DFT results

Compound	Case	Theory	Remark	Result
ferroelectric orthorhombic HfO₂	substitutional Ta on the Hf site, net spin moment: 2 μB for charge -1, 1 μB for charge -2	HSE06 + one-dimensional multiphonon theory	one charge is never the lowest (negative U); from an extrapolated curve; such values missed their lab check badly, and real capture can be far faster	direct non-radiative multiphonon capture cross-section for electrons at 300 K, defect initially in charge state -1 2.6e-23 cm²; direct non-radiative multiphonon capture cross-section for electrons at 450 K, defect initially in charge state -1 7.6e-21 cm²; direct multiphonon rate coefficient for electron capture at T = 300 K into the defect with initial charge q = -1 2.2e-16 cm³/s; activation energy of the electron capture cross-section near 300 K, charge state -1 0.43 eV
single O atom inserted into amorphous Mo₂C	in one cell, at the most stable site, with nearby atoms Mo 2.05, Mo 2.05, Mo 2.06, Mo 2.06, Mo 2.25 Å away, without zero-point energy	PBEsol on rescaled r²SCAN geometries	not checked against measurements; a learned potential made the glass	dissolution energy per atom from gaseous triplet O₂ at the most stable site -2.49 eV